formula	space group	theory	enthalpy of formation [eV/atom]
In₁₁Hf₅	P4mm	MACE-MPA-0 (machine-learned potential)	-0.1